β-platinum dioxide, (001) slab, 7.9 Å thick film / r2SCAN meta-GGA / average nearest-neighbor distance: 1.961 angstrom / slab thickness d between the centres of the outermost atoms: 6.390 angstrom / minimum interatomic distance: 1.938 angstrom
Na2PtS2 in Immm, (010) slab, 6.6 Å thick film / r2SCAN meta-GGA / average nearest-neighbor distance: 2.489 angstrom / slab thickness d between the centres of the outermost atoms: 5.439 angstrom / minimum interatomic distance: 2.354 angstrom
La2O in P4/mmm, (110) slab, 10.2 Å thick film / r2SCAN meta-GGA / average nearest-neighbor distance: 2.511 angstrom / slab thickness d between the centres of the outermost atoms: 8.038 angstrom / minimum interatomic distance: 2.377 angstrom
BiAlO3 in Pnma, (100) slab, 8.1 Å thick film / r2SCAN meta-GGA / average nearest-neighbor distance: 1.941 angstrom / slab thickness d between the centres of the outermost atoms: 7.432 angstrom / minimum interatomic distance: 1.807 angstrom
ScZrIn in P6_3/mmc, (10-10) slab, 17.3 Å thick film / r2SCAN meta-GGA / average nearest-neighbor distance: 2.889 angstrom / slab thickness d between the centres of the outermost atoms: 16.02 angstrom / minimum interatomic distance: 2.854 angstrom
Pt5Ni, (010) film, ~12 Å thick, outermost Pt replaced by Pd / DFT (PBEsol) / average nearest-neighbor distance: 2.659 angstrom / thickness between the outermost atoms: 9.428 angstrom / nearest-neighbor distance between a substituted site and the rest of the film: 2.644 angstrom
MgRuO4, (001) film, about 8 Å thick ({101} on the underlying tetragonal axes), with Se for the outermost O / DFT (PBEsol) / average nearest-neighbor distance: 1.921 angstrom / thickness between the outermost atoms: 8.266 angstrom / nearest-neighbor distance between a substituted site and the rest of the film: 2.329 angstrom
CsICl6 in R-3m, (11-20) slab, 10.0 Å thick film / HSE06 hybrid DFT / average nearest-neighbor distance: 2.605 angstrom / slab thickness d between the centres of the outermost atoms: 8.745 angstrom / minimum interatomic distance: 2.437 angstrom
Pd7SnGe2 in I4/mmm, (100) slab, 6.0 Å thick film / r2SCAN meta-GGA / average nearest-neighbor distance: 2.534 angstrom / slab thickness d between the centres of the outermost atoms: 4.173 angstrom / minimum interatomic distance: 2.464 angstrom
HfNb2Sb in Cmcm, (001) surface, 5.3 Å film / r2SCAN meta-GGA / average nearest-neighbor distance: 2.781 angstrom / slab thickness d between the centres of the outermost atoms: 4.303 angstrom / minimum interatomic distance: 2.710 angstrom
NbMo3 in Fm-3m, (110) surface, 11.2 Å film / r2SCAN meta-GGA / average nearest-neighbor distance: 2.687 angstrom / slab thickness d between the centres of the outermost atoms: 8.990 angstrom / minimum interatomic distance: 2.638 angstrom
RbK4F5 in C2/m, (010) slab, 7.6 Å thick film / HSE06 hybrid DFT / average nearest-neighbor distance: 2.572 angstrom / slab thickness d between the centres of the outermost atoms: 5.921 angstrom / minimum interatomic distance: 2.534 angstrom
Hf2GaC in P63/mmc, (11-20) surface, 4.9 Å film / r2SCAN meta-GGA / average nearest-neighbor distance: 2.298 angstrom / slab thickness d between the centres of the outermost atoms: 3.136 angstrom / minimum interatomic distance: 2.137 angstrom
Sc2PtPd, (110) film, ~9 Å thick, outermost Pd replaced by Ru / DFT (PBEsol) / average nearest-neighbor distance: 2.708 angstrom / thickness between the outermost atoms: 6.958 angstrom / nearest-neighbor distance between a substituted site and the rest of the film: 2.586 angstrom
CaCo4As2, (100) film, about 14 Å thick (on the ordered crystal's own axes), with P for the outermost As / DFT (PBEsol) / average nearest-neighbor distance: 2.368 angstrom / thickness between the outermost atoms: 13.91 angstrom / nearest-neighbor distance between a substituted site and the rest of the film: 2.087 angstrom
Ag5F6 in C2/m, (010) surface, 4.9 Å film / DFT (PBEsol) / average nearest-neighbor distance: 2.149 angstrom / slab thickness d between the centres of the outermost atoms: 3.388 angstrom / minimum interatomic distance: 2.092 angstrom